DFT results

Crystal  Space group  System  Theory  Remark  Result
wurtzite AlN  P63mc  N_{i}-Ge_{Al}, charge -1, spin 1/2, about Cs symmetry, nucleus: Al with 4 N at 1.87 to 1.89 Å, 3.21 Å from the atom with the most spin, mean of 2 alike  DD-PBE0 on HSE06 geometries  this charge is never the stable one  e²qQ/h of ²⁷Al 1.72 MHz; Voronoi atomic spin population ρ 0.010 electrons
α-Al2O3  -  Tc_{Al}, charge 0, spin 1, about C1 symmetry, nucleus: Al with 6 O at 1.85 to 1.99 Å, 3.53 Å from the atom with the most spin  HSE06 hybrid DFT  -  e²qQ/h of ²⁷Al -3.83 MHz; asymmetry parameter of the electric-field-gradient (EFG) tensor 0.57; Voronoi atomic spin population ρ 0.004 electrons; atomic s spin population ρs (PAW sphere) 0.001 electrons; site-projected net spin of p character (PAW sphere) 0.002 electrons; d-projected spin magnetization within the atom's PAW sphere 0.001 electrons
wurtzite ZnO  -  Al_{Zn}-Ag_{Zn}, charge +1, spin 1/2, about C1 symmetry, nucleus: Al with 4 O at 1.75 to 1.79 Å, part of the defect, 3.46 Å from the atom with the most spin  DD-PBE0 on HSE06 geometries  -  e²qQ/h of ²⁷Al -3.14 MHz; Voronoi atomic spin population ρ 0.000 electrons
α-quartz GeO2  P3121  Al on Ge's site next to F on O's site, charge -1, spin 1/2, about C1 symmetry, nucleus: Al with 3 O at 1.72 to 1.74 Å and 1 F at 1.73 Å, part of the defect, 3.28 Å from the atom with the most spin  DD-PBE0 on HSE06 geometries  this charge is never the stable one  e²qQ/h of ²⁷Al 6.43 MHz; Voronoi atomic spin population ρ 0.003 electrons
HfZrO4  Pc  Al on Hf's site next to interstitial H, polar orthorhombic phase, Hf and Zr in alternate (001) planes, charge -1, spin 1/2, about C1 symmetry, nucleus: Al with 6 O at 1.88 to 2.04 Å, part of the defect, 3.96 Å from the atom with the most spin  HSE06 hybrid DFT  this charge is never the stable one  e²qQ/h of ²⁷Al 3.22 MHz; asymmetry parameter of the electric-field-gradient (EFG) tensor 0.38; Voronoi atomic spin population ρ 0.000 electrons